{"formula": "isolated zirconium adatom on an unsupported 2H-MoS₂ monolayer", "xc": "rev-vdW-DF2", "remark": "a further charge may be stable", "equilibrium charge state at midgap [e]": 0.00}
{"formula": "Al-substituted h-BN monolayer with an adjacent V_N, Al on the B sublattice, free-standing", "xc": "HSE06", "equilibrium charge state at midgap [e]": 0.00, "highest thermodynamically stable charge state [e]": 1, "most negative stable charge state [e]": -1}
{"formula": "adatom of H on free-standing monolayer WSe2 (2H) under 4% biaxial tension", "xc": "HSE06", "equilibrium charge state at midgap [e]": 1, "highest thermodynamically stable charge state [e]": 1, "most negative stable charge state [e]": 0.00}
{"formula": "(NO)_Te in free-standing monolayer 2H-MoTe₂", "xc": "dielectric-dependent range-separated hybrid r2SCAN", "equilibrium charge state at midgap [e]": 0.00, "highest thermodynamically stable charge state [e]": 1, "most negative stable charge state [e]": -1}
{"formula": "free-standing 2H-WS₂ monolayer with Au at the S site", "xc": "rev-vdW-DF2", "equilibrium charge state at midgap [e]": 0.00}
{"formula": "W_Hf in free-standing monolayer 1T-HfS₂", "xc": "rev-vdW-DF2", "equilibrium charge state at midgap [e]": 0.00}
{"formula": "Pd on S's site in free-standing monolayer 1T-SnS2", "xc": "rev-vdW-DF2", "remark": "a further charge may be stable", "equilibrium charge state at midgap [e]": 0.00}
{"formula": "isolated carbon adatom on an unsupported 2H-MoSe₂ monolayer", "xc": "rev-vdW-DF2", "remark": "a further charge may be stable", "equilibrium charge state at midgap [e]": 0.00}
{"formula": "a vacancy of Se beside a vacancy of Se in the same plane in free-standing monolayer 1T-HfSe2", "xc": "HSE06", "remark": "a further charge may be stable", "equilibrium charge state at midgap [e]": 2, "highest thermodynamically stable charge state [e]": 2, "most negative stable charge state [e]": 0.00}
{"formula": "single W vacancy in a freestanding 2H-WTe₂ monolayer", "xc": "rev-vdW-DF2", "equilibrium charge state at midgap [e]": 0.00}
{"formula": "single Sb adatom on a freestanding 1T-ZrSe₂ monolayer", "xc": "rev-vdW-DF2", "equilibrium charge state at midgap [e]": 1}
{"formula": "Zn_Sn in free-standing monolayer 1T-SnSe₂", "xc": "rev-vdW-DF2", "equilibrium charge state at midgap [e]": 1}
{"formula": "substitutional Ga on the In site in freestanding InSe monolayer", "xc": "dielectric-dependent range-separated hybrid r2SCAN", "equilibrium charge state at midgap [e]": 0.00, "only stable charge state [e]": 0.00}
{"formula": "Pd on Pt's site beside a vacancy of Se in free-standing monolayer 1T-PtSe2", "xc": "dielectric-dependent range-separated hybrid r2SCAN", "equilibrium charge state at midgap [e]": 0.00, "highest thermodynamically stable charge state [e]": 1, "most negative stable charge state [e]": -1}
{"formula": "free-standing monolayer phosphorene with an Ni adatom", "xc": "r2SCAN+rVV10", "equilibrium charge state at midgap [e]": 0.00}
{"formula": "Se_S in free-standing monolayer 1T-ZrS₂", "xc": "r2SCAN+rVV10", "equilibrium charge state at midgap [e]": 0.00}